DFT results

## gaseous Fe(dmbd)⁻, sextet, anion of: (2,3-dimethylbutadiene)iron
ωB97M-V//ωB97X-D3(BJ) results
remark: the quartet is spin-contaminated, so the true gap may differ much; a ground state's spin is unsure; the ion may have a lower form
electronic energy difference E(quartet) − E(sextet): -0.08 eV

## gaseous OsBr2⁺, sextet, cation of: osmium dibromide
B2GP-PLYP-D3(BJ)//ωB97X-D3(BJ) results
electronic energy difference E(quartet) − E(sextet): 0.15 eV